DFT results

VNbTa₂O₁₀ (Amm2, orthorhombic) / r2SCAN / theoretical largest eigenvalue gap in the neighborhood of the Fermi level 2.309 eV / theoretical E_LUMO − E_HOMO 2.309 eV
MoFr₂Cl₆ (Fm3̄m, cubic) / r2SCAN / mean density of states in a window of roughly ±0.4 eV centred on EF 0.449 states/eV per atom / spin polarization ratio near the Fermi energy 100 % / largest on-site spin moment 1.566 Bohr magnetons
BaSrZn2Sn2 (P-3m1), (11-20) surface, 6.9 Å film / optPBE-vdW / work function 3.71 eV
NbTaHf₂O₈ (Cmm2, orthorhombic) / PBEsol+DMFT / largest persistent d-electron local moment in the paramagnet 1.612 Bohr magnetons / largest instantaneous d-shell moment m_inst 1.979 Bohr magnetons
In₃PdIr₂Mg₃ (P6̄2m, hexagonal) / PET-OMat-S (machine-learned potential) (remark: without LO-TO splitting) / top zone-centre optical mode 256 cm^-1
CoNi2Al2, (10-11) film, about 9 Å thick (on the ordered crystal's own axes) / HSE06 / mean density of states in a window of roughly ±0.2 eV centred on EF 0.248 states/eV per atom / largest on-site spin moment 1.541 Bohr magnetons
SnInCu₆ (P6̄m2, hexagonal) / PBEsol / mean density of states in a window of roughly ±0.4 eV centred on EF 0.284 states/eV per atom
t-ZrO₂ / SevenNet-l3i5 (machine-learned potential) / Voigt–Reuss–Hill shear modulus 42.99 GPa / Young's modulus (Voigt–Reuss–Hill average) 118.3 GPa / C11 329.4 GPa / C12 215.3 GPa / C13 48.88 GPa / C33 229.6 GPa; vs experiment: Young's modulus = 200 GPa (TZP ceramic); ZrO2 (monoclinic, P21/c): shear modulus = 96.3 GPa (polycrystal, 298 K)